Calculations on C30H44N2O4 in P-1 with r2SCAN+rVV10 yield a shortest H–O bond length of 1.01 Å, a shortest C–H bond length of 1.08 Å, a shortest C–N bond length of 1.30 Å, a shortest C–O bond length of 1.34 Å and a distance between nearest carbon atoms of 1.38 Å. With DFT-r2SCAN, we obtain for tetragonal Sc₅Mg₂Cu₂Ag in #127 a shortest Sc–Cu bond length of 2.62 Å, a shortest Sc–Ag bond length of 2.91 Å and a shortest Mg–Cu bond length of 3.07 Å. Calculations on monoclinic KTiVBr₆ in #15 with r2SCAN+U+rVV10 shifted to the HSE06 gap yield a n(589 nm) at 8° from c of 1.91, a refractive index at 589 nm for light polarized along b of 2.03 and an index of refraction at 589 nm approximately perpendicular to the bc-plane of 2.05. With DFT-r2SCAN, we obtain for trigonal PbNbVO₆ in #143 an in-plane (ab) electron effective mass of 3.0 m₀ and a me*[001] of 3.9 m₀. With r2SCAN+U+rVV10, we obtain for monoclinic KCoInCl₆ in #5 an E above hull of 8 meV/atom and a ρ of 2.92 g cm⁻³. With DFT-r2SCAN, we obtain for orthorhombic Sc₆GaP₂ in #71 an enthalpy of formation of -0.9 eV/atom. Calculations on rhombohedral YHfZn₁₇ in #160 with DFT-r2SCAN yield a 11 component of the elastic stiffness tensor in Voigt notation of 191 GPa, a 12 component of the elastic stiffness tensor in Voigt notation of 65.0 GPa, a 13 component of the elastic stiffness tensor in Voigt notation of 55.2 GPa, a 33 component of the elastic stiffness tensor in Voigt notation of 198 GPa, a 44 component of the elastic stiffness tensor in Voigt notation of 65.5 GPa and a 14 component of the elastic stiffness tensor in Voigt notation of -1.3 GPa. With DFT-r2SCAN, we obtain for orthorhombic Ca₂Zn₄Al₃ in #64 an enthalpy of formation of -0.2 eV/atom. Calculations on monoclinic Ca₂ZnGa₃ in #8 with DFT-r2SCAN yield an avg. Im ε_inter for λ from 800 to 2500 nm of 21. With DFT-r2SCAN, we obtain for rhombohedral BaPtZn₂ in #166 an enthalpy of formation of -0.6 eV/atom. With r2SCAN+U, we obtain for monoclinic CaVP₄O₁₂ in #15 an electric field gradient (EFG) Vzz at calcium nuclei of -1.54 ×10²¹ V/m², a Ca-site field-gradient asymmetry parameter of 0.64, an absolute value of eQV_zz/h at the calcium nucleus of 1.52 MHz, a maximum calcium nuclear quadrupole resonance (NQR) frequency of 0.312 MHz, an electric field gradient (EFG) Vzz at vanadium nuclei of -1.75 ×10²¹ V/m² and a V-site field-gradient asymmetry parameter of 0.28. With DFT-r2SCAN, we obtain for orthorhombic Hf₃Pt₂Si₃ in #63 a product of resistivity and electron mean free path along the least favourable axis of 26.1 ×10⁻¹⁶ Ω m². With r2SCAN+rVV10, we obtain for monoclinic RbCa₂NpBr₈ in #10 an average volume per atom of 35 A^3/atom. With DFT-r2SCAN, we obtain for hexagonal Ta₂AuC in #194 an energy width ΔE of the hyperbolic window of 0.00 eV and an avg. Im ε_inter for λ from 800 to 2500 nm of 23. Calculations on monoclinic Na₃CeSb₂S₆ in #12 with DFT-HSE06 yield a computed min. direct gap of 2.56 eV. Calculations on monoclinic Cs₂Na₃InO₄ in #14 with DFT-r2SCAN yield an energy separation between the two highest valence bands of 0.00 eV. Calculations on monoclinic GaPO₂S₂ in #5 with DFT-r2SCAN yield an electric field gradient (EFG) Vzz at oxygen nuclei of 11.1 ×10²¹ V/m², an O-site field-gradient asymmetry parameter of 0.32, an absolute value of eQV_zz/h at the oxygen nucleus of 6.85 MHz, a maximum oxygen nuclear quadrupole resonance (NQR) frequency of 2.02 MHz, an electric field gradient (EFG) Vzz at sulfur nuclei of -16.6 ×10²¹ V/m² and a S-site field-gradient asymmetry parameter of 0.97. With r2SCAN+rVV10, we obtain for hexagonal La₃AuGeSe₇ in #173 an in-plane (ab) electron effective mass of 0.75 m₀ and a me*[001] of 0.51 m₀. Calculations on cubic YCu₄Ga in #216 with DFT-r2SCAN yield an elastic shear modulus of 49.3 GPa, a Young's modulus E of 130 GPa, a ν of 0.32, a ρ of 7.83 g cm⁻³, a K of 120 GPa and a universal anisotropy of 0.29. Calculations on Hf3Pt4Bi4 in I-42m with DFT-r2SCAN yield an average volume per atom of 24 A^3/atom. Calculations on monoclinic LiSrGaN₂ in #12 with r2SCAN shifted to the HSE06 gap yield a n(589 nm) at 36° from c of 2.37, a refractive index at 589 nm for light polarized along b of 2.38 and a refractive index n at 38° from [100] (λ = 589 nm) of 2.39. With DFT-r2SCAN, we obtain for Ir7Sn4B3 in P63/m an average atomic basin volume of iridium from Bader analysis of 17.8 Å³, an average atomic basin volume of tin from Bader analysis of 17.0 Å³ and an average atomic basin volume of boron from Bader analysis of 6.4 Å³. With DFT-r2SCAN, we obtain for tetragonal MnPt₆Au in #123 (remark: metallic, and in good metals electrons carry most of the heat) a Pugh's ductility index (B/G) of 3.32, a longitudinal wave velocity of 4.11 km s⁻¹, a transverse sound velocity of 1.90 km s⁻¹, an average speed of sound of 2.14 km s⁻¹, a θD of 257 K and a minimum lattice thermal conductivity of 0.71 W m⁻¹ K⁻¹. Calculations on monoclinic SrPt₄P₆ in #15 with GW (G₀W₀@r2SCAN) yield a computed min. direct gap of 0.90 eV, a quasiparticle residue at the top of the valence band of 0.78, a renormalisation factor Z at the conduction-band minimum of 0.79, a computed Eg^SOC of 0.77 eV and a computed minimum direct band gap with spin-orbit coupling of 0.92 eV.